Calculated properties

α-cristobalite SiO2(101) with a single-silanol density of 4.9 nm⁻², reaction O-GaMe2* + tBuOH → O-GaMe(OtBu)* + CH4 (co-reactant's ligand exchange; following O-H* + GaMe3 → O-GaMe2* + CH4; the grafted Ga is bonded to one O and one OH of the surface), simulation cell of area 1.63 nm² by RPBE//r2SCAN+rVV10 (remark: not checked against measurements) -> adsorption energy E_ads of the reactant (negative = exothermic) -0.22 eV, energy of reaction ΔEr (reactants and products both separated) -0.59 eV, reaction energy from separated reactants to separated products at the most favorable site found -0.78 eV, reaction energy ΔEr before product desorption, referenced to the separated reactants -0.41 eV, energy change on desorption of the product molecule (adsorbed → gas) -0.18 eV
otherwise H-terminated Ge(001)-(2×1), reaction Ge2H6(g) → GeH3* + GeH3* (dissociative adsorption; GeH3 goes to the Ge atom and GeH3 to the Ga atom) at the two atoms of one dimer (bare Ge and bare Ga), surface supercell of 2.56 nm² by RPBE//r2SCAN+rVV10 (remark: not checked against measurements) -> E_ads before reaction (negative = bound) 0.23 eV, reaction energy relative to the separated reactants -0.70 eV
clean Si(001)-2×1, reaction PH2C(CH3)3(g) → PHC(CH3)3* + H* (dissociative adsorption) at facing atoms of two dimer rows (bare Si and bare Si), 2.36 nm² cell by HSE06-D3(BJ)//r2SCAN+rVV10 (remark: not checked against measurements) -> E_ads before reaction (negative = bound) -2.02 eV
sixfold-coordinated site on the α-AlF3 (01-12) surface, ligand transfer F* + AlH(CH3)2 → H* + AlF(CH3)2, which hands H to a top Al atom (originally bonded to 6 F), cell area 1.92 nm² by ωB97M-V//r2SCAN+rVV10 (remark: not checked against measurements) -> E_ads before reaction (negative = bound) -2.45 eV, reaction energy at infinite separation of both reactants and products -0.01 eV, ΔE from separated reactants to adsorbed products, prior to desorption -2.82 eV, energy of the desorbed gaseous product relative to its adsorbed state 2.81 eV
amorphous InGaZnO4 with 6.9 OH groups per square nanometer, reaction O-WCl4* + H2O → O-WCl3(OH)* + HCl (co-reactant's ligand exchange; following O-H* + WCl5 → O-WCl4* + HCl; the grafted W is bonded to one O and one OH of the surface), surface supercell of 1.16 nm² by rev-vdW-DF2//r2SCAN+rVV10 (remark: not checked against measurements; one patch of a glass that a learned potential made; the reference surface relaxed to a lower form; the starting fragment isn't quite the equation's) -> E_ads before reaction (negative = bound) -0.96 eV
Ge(100)-(2×1) with one SH and one H per dimer, all SH on the same side of the dimer row, reaction S-H* + InMe3 → S-InMe2* + CH4 (first ligand exchange), surface supercell of 1.28 nm² by r2SCAN+rVV10 (remark: not checked against measurements) -> E_ads before reaction (negative = bound) -0.74 eV, E_rxn (separated products vs. separated reactants) -2.17 eV, energy of the adsorbed products relative to the separated reactants, before desorption -2.33 eV, energy needed to release the adsorbed product into the gas phase 0.16 eV
H/4H-SiC(0001) at a coverage of one H on every surface Si site, etch step (*C)3Si• + COF2(g) → (*C)3SiF + COF(g) (the dangling bond taking F from COF2), in-plane cell area of 0.98 nm² by HSE06-D3(BJ)//r2SCAN+rVV10 with a CCSD(T) cluster correction (remark: not checked against measurements; on the hexagonally stacked one of this polytype's two terraces) -> adsorption energy E_ads before reaction (negative = exothermic) -0.15 eV, energy of reaction for infinitely separated reactants and products -1.52 eV, reaction energy before product desorption (relative to isolated reactants) -1.67 eV, energy required to desorb the volatile reaction product 0.16 eV
F/NH-terminated β-Si3N4(0001) (6.0 F/nm², 6.0 NH/nm²), ligand transfer F* + In(CH3)3 → CH3* + InF(CH3)2, which hands CH3 to a top Si atom (originally bonded to 3 N and 1 F), cell area 1.50 nm² by ωB97M-V//r2SCAN+rVV10 with a CCSD(T) cluster correction (remark: not checked against measurements) -> E_ads before reaction (negative = bound) -0.59 eV, reaction energy at infinite separation of both reactants and products 0.48 eV, ΔE from separated reactants to adsorbed products, prior to desorption -0.30 eV, energy of the desorbed gaseous product relative to its adsorbed state 0.78 eV